Computed values

[r2SCAN+rVV10] Cs4PCl (space group R-3m): enthalpy of formation = -0.95 eV/atom
[r2SCAN+U] Pb2VO(SeO3)3 (space group P21/c): enthalpy of formation = -1.40 eV/atom
[r²SCAN] TiCuZn (space group P-6m2): enthalpy of formation = -0.16 eV/atom
[r²SCAN] TiNbIrPt (space group Pmmm): enthalpy of formation = -0.76 eV/atom
[r2SCAN+rVV10] Tl2NpPu2S6 (space group C2/m): enthalpy of formation = -1.59 eV/atom
[r²SCAN] NbW2Mo (space group Immm): enthalpy of formation = -0.08 eV/atom
[r²SCAN] Mg2Ag4Zn (space group Cmmm): enthalpy of formation = -0.05 eV/atom
[r2SCAN+rVV10] AlSbTe3 (space group P21/m): enthalpy of formation = -0.21 eV/atom
[r²SCAN] KGaS2 (space group C2/c): enthalpy of formation = -1.25 eV/atom
[r²SCAN] BaN2F (space group Pmmn): enthalpy of formation = -1.76 eV/atom
[r²SCAN] Ca4AuGe3 (space group Pmm2): enthalpy of formation = -0.73 eV/atom
[r²SCAN] Ta2Cr4Ge3C3 (space group C2/c): enthalpy of formation = -0.20 eV/atom
[r²SCAN] SrCaRhP (space group Amm2): enthalpy of formation = -0.89 eV/atom
[r2SCAN+U] NaCeSnCl6 (space group P-31c): enthalpy of formation = -2.00 eV/atom
[r2SCAN+rVV10] NaTlPbCl6 (space group P-31c): enthalpy of formation = -1.35 eV/atom
[r2SCAN+U] MgFeAlO4 (space group P4122): enthalpy of formation = -2.71 eV/atom
[r²SCAN] TaCoAs (space group Pnma): enthalpy of formation = -0.37 eV/atom
[r²SCAN] YHfGa3 (space group Cmcm): enthalpy of formation = -0.66 eV/atom
[r2SCAN+rVV10] Rb2Pb2Te3 (space group C2/c): enthalpy of formation = -0.80 eV/atom
[r²SCAN] La5Fe2Au (space group I4/mcm): enthalpy of formation = -0.12 eV/atom
[r²SCAN] Ca2CuRhN2 (space group Pmmm): enthalpy of formation = -0.67 eV/atom
[r2SCAN+rVV10] Cs2BiBr5 (space group Pnma): enthalpy of formation = -1.49 eV/atom
[r²SCAN] Pr2MoB2O9 (space group P-1): enthalpy of formation = -2.97 eV/atom
[r2SCAN+rVV10] RbNaCeBr6 (space group P-31c): enthalpy of formation = -1.82 eV/atom